At the DFT-r2SCAN level, W2Co5Rh [Amm2, No. 38] shows a bulk resistivity times mean free path along the axis where the product is largest of 28.9 ×10⁻¹⁶ Ω m².
At the DFT-r2SCAN level, Y3Pd3Cu2 [Cmcm, No. 63] shows a bulk resistivity times mean free path along the axis where the product is largest of 33.0 ×10⁻¹⁶ Ω m².